Simulation summary

Calculations on a single Cu adatom at an A step (with a square microfacet) of Ir(111) with r2SCAN+rVV10 yield a closest Ir contact distance at the base of the step of 2.51 Å, an AIM atomic charge at the step's foot of 0.30 e and an unsigned Hirshfeld atomic spin moment at the foot of the step of 0.00 μB.